DFT results

formula	symmetry	theory	computed minimum direct band gap [eV]
NaPF6	No. 132	DFT-r2SCAN	8.15